DFT results

BaB6 (space group Pm-3m), -2.4% biaxial strain in the (110) plane by PBE+D3(BJ) => total energy per atom referenced to zero strain 15.09 meV per atom, ⟨σ∥⟩ (tension positive) -9.587 GPa
monoclinic Ga3PAs2 (space group Cc) by GGA-PBE => energy relative to the Imm2 ordering -0.567 meV per atom
hexagonal ScNi6Si6 (space group P6/mmm) by GGA-PBE => cell volume per atom 12.3 A^3/atom
orthorhombic Au4In7Sb (space group Amm2), at 2 GPa by rVV10 => calculated electronic band gap 0.00 eV
monoclinic Pt2Ru2GeSi3 (space group Pm) by SevenNet-0 (machine-learned potential) => softest optical mode frequency at q = 0 (negative if unstable) 57.94 cm^-1
B1 zirconium nitride by TPSS (remark: doubtful) => average band velocity magnitude at EF 10.20 10⁵ m/s
rhombohedral CuGaSTe (space group R3m) by GGA-PBEsol => softest optical mode frequency at q = 0 (negative if unstable) 46.85 cm^-1
orthorhombic MgAgCu (space group Imma) by AM05 (remark: doubtful: it includes the strain energy of another functional's geometry) => enthalpy of formation -0.08 eV/atom